Compound  Space group  Theory  V/N [A^3/atom]
Ag2H2F5  C2/m  DFT-r2SCAN  13